Compound, Space group, Case, Method, Remark, Result
Al₂Te₃ (010) surface, "Cc, No. 9", 12.7 Å film, hybrid DFT (HSE06), -, CBM depth below vacuum 3.79 eV
Ca2Al2O5, Ima2, -, hybrid DFT (HSE06), -, calculated widest band gap in the vicinity of the Fermi level 5.339 eV; calculated HOMO-LUMO gap 5.339 eV
Rb2Pt3Se4, Fmmm, -, hybrid DFT (HSE06), doubtful: it includes the strain energy of another functional's geometry, E_form -0.87 eV/atom
Nb₅WC₃, "P3m1, No. 156", "Ta-on-W substitution (Ta_W), 1 in 4", DFT (r2SCAN), -, mean density of states in a window of roughly ±0.4 eV centred on E_F 0.390 states/eV per atom
In₅Te₂Se₂S, "R3m, No. 160", "P-on-S substitution (P_S), 1 in 4", DFT (LDA), doubtful: it includes the strain energy of another functional's geometry, substitution energy E_sub 0.71 eV
HfRh₆Al₅ (010) surface, "Cmmm, No. 65", 18.9 Å film, DFT (r2SCAN), -, mean density of states in a window of roughly ±0.2 eV centred on E_F 0.424 states/eV per atom
ordered ScAs₀.₅Sb₀.₅, "P4/mmm, No. 123", -, DFT (r2SCAN), -, calculated energy gap 0.00 eV
Ti₄P₃, "I4̄3d, No. 220", "neutral P antisite on the Ti site (P_Ti), 28-atom cell, P-rich", rVV10, -, formation enthalpy 0.93 eV
V₃W₂Mo₃ (100) surface, "Immm, No. 71", 6.1 Å film, HISS, -, mean density of states in a window of roughly ±0.2 eV centred on E_F 0.507 states/eV per atom
BeCd2ZnS4, R3m, "(11-20) surface, 7.7 Å film", vdW-DF2, -, E_vac − E_VBM 6.41 eV
ordered Hg₀.₅Zn₀.₅S (010) surface, "Cm, No. 8", 5.9 Å film, GAM, -, E_vac − E_VBM 5.88 eV
CsKPdH₂ (110) surface, "I4mm, No. 107", 6.0 Å film, HSEsol, -, CBM depth below vacuum 1.25 eV
ZrCuSn, "P6₃mc, No. 186", "neutral Cu vacancy (V_Cu), 36-atom cell, from the pure elements", PET-OMAD-S (machine-learned potential), -, formation enthalpy 0.60 eV
Sr5Cu2O8, I4/mmm, "neutral Sr vacancy (site 2 of 2), 45-atom cell, from the pure elements", OFR2, doubtful: it includes the strain energy of another functional's geometry, formation enthalpy 7.24 eV
Mg2BN2Br, C2/c, "(001) surface, 12.2 Å film", LAK, -, CBM depth below vacuum 2.40 eV
FrTlCl₃, "Fm3̄m, No. 225", -, DFT-PBEsol, -, electron effective mass m* 0.27 m_e
Ba₃Mn₂S₆, "Fmmm, No. 69", "La-on-Ba substitution (La_Ba) (8-fold site), 1 in 9", DFT-PBEsol, -, cell length a 6.552 Å; unit-cell edge length b 6.553 Å; c lattice constant 24.37 Å; mean dopant–neighbour distance over the 8 closest atoms 2.969 Å; relative change in mean atomic volume -1.325 %
La2Ir3CoSi4, P-4m2, "Ba substituting for La, 1 in 6", MACE-MPA-0 (machine-learned potential), -, substitution energy E_sub 1.97 eV
Ta₂O₅, "Cmmm, No. 65", "Ce-on-Ta substitution (Ce_Ta), 1 in 12", DFT (r2SCAN), doubtful, substitution energy E_sub 2.25 eV
La₃CoAl₃Si₂, "P6̄2m, No. 189", -, PET-OMat-S (machine-learned potential), -, minimum optical phonon frequency ω_min at the Γ point (imaginary modes negative) 99.51 cm^-1
CdSnAsSb, "Cm, No. 8", -, DFT-PBEsol, -, bulk modulus B_0 45 GPa
GaAl₂P₃, "C222₁, No. 20", -, hybrid DFT (HSE06), -, calculated lowest direct bandgap 2.289 eV
martensitic NbCo₂Sn, -, "neutral Sn vacancy (V_Sn) (14-fold site), 32-atom cell, from the pure elements", DFT-PBEsol, -, formation enthalpy 2.74 eV
Mn₃Al₁₀, "P6₃/mmc, No. 194", "Re-on-Mn substitution (Re_Mn), 1 in 6", PBEsol+DMFT, -, largest local d moment surviving at long times in the paramagnet 1.116 μB; maximum equal-time d-shell moment 2.182 μB